Calculated properties

## Ta2RuNiSi2 (R3m), (11-20) facet, 10.2-Å-thick slab
HSE06 results
remark: doubtful: the gap is so narrow that the bands may be crossed or inverted
theoretical smallest direct gap: 0.190 eV

## huntite-type YAl3B4O12, Ga substitutional on Al (Ga_Al), 1/6 substitution
r2SCAN results
lattice constant a: 9.315 Å
lattice constant c: 7.261 Å
mean distance from the doped site to its 6 nearest neighbours: 1.962 Å
change in volume per atom: 1.077 %

## V4Co5Sb5 (I-4), neutral Sb-on-vanadium antisite defect (Sb_V), supercell of 28 atoms
HSE06 results
theoretical widest gap near the Fermi level: 1.219 eV
theoretical gap between filled and empty levels: 1.219 eV

## Ni8SnAs2 (P-1)
HSE12s results
density of states within about 0.4 eV of the Fermi level: 0.364 states/eV per atom

## Pd7Ag2, slab cut parallel to the (10-11) plane, approximately 11 Å thick, {311} in cubic notation, with cadmium replacing the outermost silver
PBEsol results
mean distance to the nearest neighbour: 2.697 Å
height between the outermost atoms: 9.565 Å
distance from a replaced site to the nearest atom of the rest of the film: 2.739 Å

## Zr3MoZn2 (Cmmm)
r2SCAN results
elastic Debye temperature: 305.9 K

## AgSn2InTe4 (P2/m), neutral Sn-on-Te antisite (next to 1 Ag, 2 In and 3 Sn), 32-atom cell
rev-vdW-DF2 results
density of states within about 0.4 eV of the Fermi level: 0.386 states/eV per atom

## Pd2Ge (I4/mmm), (101) facet, 13.3-Å-thick slab
LDA results
work function: 4.87 eV